{"formula": "CdI2-type zirconium diselenide", "case": "on the lattice of SnSe2", "xc": "rev-vdW-DF2", "G_VRH [GPa]": 22.28, "Young's modulus (Voigt–Reuss–Hill average) [GPa]": 53.19, "single-crystal elastic constant C11 [GPa]": 92.82, "single-crystal elastic constant C12 [GPa]": 14.33, "single-crystal elastic constant C13 [GPa]": 8.77}
{"formula": "tetragonal CZTSe", "sg": "No. 121", "case": "-1.2% biaxial strain in the (001) plane", "xc": "r²SCAN", "E_strained − E_unstrained [meV atom⁻¹]": 1.613, "average in-plane stress (tensile positive) [GPa]": -0.918}
{"formula": "ordered Zr0.5Ti0.5SnS4", "case": "nanosheet, +0.75% biaxial strain in its plane", "xc": "GGA-PBE", "CBM effective mass [m0]": 0.99}
{"formula": "rhombohedral ordered Mg0.5Zn0.5Se", "sg": "No. 160", "case": "+3% uniaxial strain along [0001]", "xc": "PET-OMAD-S+D3(BJ) (machine-learned potential)", "E_strained − E_unstrained [meV atom⁻¹]": 5.058, "stress along the uniaxial loading direction (positive for tension) [GPa]": 2.352}